{"compound": "orthorhombic GaMg2MnN4", "space_group": "Pmn2_1", "method": "DFT (PBEsol)", "average volume per atom [A^3/atom]": 12}
{"compound": "tetragonal In8Se", "space_group": "I4/mmm", "method": "hybrid DFT (HSE06)", "density of states within about 0.2 eV of the Fermi energy [states/eV per atom]": 0.415}
{"compound": "tetragonal Co2PtW(100) surface", "space_group": "I-4m2", "system": "9.1 Å film", "method": "DFT-LDA", "remark": "doubtful: it includes the strain energy of another functional's geometry", "surface energy σ [J m⁻²]": 3.5}
{"compound": "trigonal BaNb4O15Pb2Sr2", "space_group": "P3m1", "method": "hybrid DFT (HSE06)", "remark": "doubtful: the cell and its end members may not have kept one structure", "energy of mixing ΔE_mix (reference states: Ba3Pb2Nb4O15 and Sr3Pb2Nb4O15, both in space group P3m1) [meV/atom]": -4.350}
{"compound": "trigonal Co3Ni2Pd", "space_group": "P3m1", "method": "DFT (PBEsol)", "lowest zone-centre optic mode frequency (negative when imaginary) [1/cm]": 72.52}
{"compound": "tetragonal Ga3NbTi4(100) surface", "space_group": "I4/mmm", "system": "8.7 Å film", "method": "DFT (r2SCAN)", "theoretical E_g [eV]": 0.0}
{"compound": "LiMnF4", "space_group": "P21/c", "system": "(110) surface, 8.5 Å film", "method": "DFT (PBEsol)", "ionization energy [eV]": 6.4}
{"compound": "tetragonal Al5CuRu4", "space_group": "P4/mmm", "method": "DFT (PBEsol)", "heat of formation [eV per atom]": -0.6}
{"compound": "monoclinic Br3Cd4I5", "space_group": "Pm", "method": "HSE06+D3", "ρ_calc [g/cm3]": 5.284, "average distance from each atom to its closest neighbor [Å]": 2.886, "a-axis lattice constant [Å]": 7.212, "unit cell dimension b [Å]": 4.199, "unit-cell edge length c [Å]": 13.89, "interaxial angle β in the conventional cell [degrees]": 98.49}
{"compound": "orthorhombic CaHf2N4Sc", "space_group": "Imma", "method": "r2SCAN+D3(BJ)-ATM", "density of states within about 0.4 eV of the Fermi energy [states/eV per atom]": 0.156}
{"compound": "tetragonal IrRu2Si3(101) surface", "space_group": "P4/mmm", "system": "11.2 Å film", "method": "r2SCAN+SOC", "remark": "doubtful: it includes the strain energy of another functional's geometry", "surface energy σ [J m⁻²]": 1.6}
{"compound": "tetragonal Ir4Rh3(101) surface", "space_group": "I4/mmm", "system": "8.0 Å film", "method": "DFT (r2SCAN)", "surface energy σ [J m⁻²]": 2.9}
{"compound": "tetragonal calcium tungstate (CaWO4)", "space_group": "I4_1/a", "system": "(101)-oriented surface, 4.7 Å film", "method": "DFT (r2SCAN)", "CBM depth below vacuum [eV]": 2.0}
{"compound": "tetragonal C4MoTi4(001) surface", "space_group": "I4/m", "system": "6.5 Å film", "method": "DFT (PBEsol)", "surface energy σ [J m⁻²]": 1.9}
{"compound": "Al3B3P4As2", "space_group": "Cm", "method": "hybrid DFT (HSE06)", "theoretical widest band gap in the vicinity of the Fermi level [eV]": 1.221, "theoretical energy of the lowest unoccupied state relative to the highest occupied state [eV]": 1.221}
{"compound": "orthorhombic C2SiTi(010) surface", "space_group": "Pmc2_1", "system": "11.9 Å film", "method": "DFT (PBEsol)", "surface energy σ [J m⁻²]": 2.1}
{"compound": "monoclinic Al2MgSSe3", "space_group": "Cm", "method": "DFT (r2SCAN)", "heat of formation [eV per atom]": -1.2}
{"compound": "LaZn3N3", "space_group": "P63/mmc", "system": "neutral Zn vacancy (3-fold site), 42-atom cell, from the pure elements", "method": "SevenNet-0 (machine-learned potential)", "formation enthalpy [eV]": 2.7}
{"compound": "Hf2CuGe", "space_group": "P21/m", "system": "(110) surface, 9.0 Å film", "method": "hybrid DFT (HSE06)", "E_vac − E_F [eV]": 4.8}
{"compound": "tetragonal FeMn2Si", "space_group": "I4/mmm", "system": "neutral Va_Mn center (next to 4 Fe and 4 Mn), 32-atom cell, from the pure elements", "method": "DFT (r2SCAN)", "remark": "doubtful: the cell may not be fully relaxed", "formation enthalpy [eV]": 0.7}
{"compound": "orthorhombic Cd3Se2Te2Zn", "space_group": "Pmm2", "system": "Ga_Cd center (site 1 of 3), 1 in 12", "method": "DFT (r2SCAN)", "theoretical widest band gap in the vicinity of the Fermi level [eV]": 0.774, "theoretical energy of the lowest unoccupied state relative to the highest occupied state [eV]": 0.000}
{"compound": "Hf2CuGa2", "space_group": "P4/mbm", "system": "(100) surface, 6.3 Å film", "method": "DFT-LDA", "remark": "doubtful: it includes the strain energy of another functional's geometry", "surface energy σ [J m⁻²]": 2.3}
{"compound": "tetragonal MoPd3(100) surface", "space_group": "I4/mmm", "system": "3.8 Å film", "method": "hybrid DFT (HSE06)", "theoretical E_g [eV]": 0.0}
{"compound": "MoPAs", "space_group": "Cmc21", "system": "(010) surface, 11.5 Å film", "method": "DFT (PBEsol)", "theoretical E_g [eV]": 0.0}